Sr₃SeTe₂ in Immm, #71 / BLYP (remark: doubtful) / mean electron mass: 0.39 m_e
Pb4GeSn3 in Cmm2 / DFT-r2SCAN / volume: 36.9 Å³/atom
AlInBeS₄ in I4̄, #82 / mBEEF / volume: 21.2 Å³/atom
In₄AuCu in P4/mmm, #123 / WC / density of states within about 0.4 eV of the Fermi level: 0.320 states/eV per atom
Ga₂AgSbTe₂ in I4̄m2, #119, on the lattice of AgGa2AsTe2 / DFT (LDA) / lowest optical phonon at the zone centre (negative if imaginary): 17.74 cm⁻¹
InKCl₄ in I4̄, #82 / MS2 / mean electron mass: 0.68 m_e
Rb2AuCl in R-3m / GAM / static permittivity: 5.8
Pd₅NiHf₃Mg₃ in Cmm2, #35, at 16 GPa / DFT-r2SCAN / lowest optical phonon at the zone centre (negative if imaginary): 82.34 cm⁻¹